Simulation summary

According to one-shot HSE06 on r2SCAN+rVV10 orbitals and geometries, a free-standing (100) film of 8 cation layers cut from anatase (I41/amd) TiO2 (2×1 cell, with 4 × (O replaced by NH) on each face per 72 Å² cell) (remark: not checked against measurements; sensitive to the arrangement of H; the k-mesh can miss a band edge) has an E_vac − E_VBM averaged over both surfaces of 6.55 eV.
At the one-shot HSE06 on r2SCAN+rVV10 orbitals and geometries level, a freestanding (100)-oriented cubic fluorite CeO2 (Fm-3m) film 2 cation layers thick (pristine surface) (remark: this method missed its lab check; it may have no barrier to the lower form; only metastable; the k-mesh can miss a band edge) shows a bulk-based ionization potential (IP) of the surface with higher E_vac of 7.22 eV and an ionisation energy from the bulk band edge (face with the lower vacuum level) of 7.18 eV.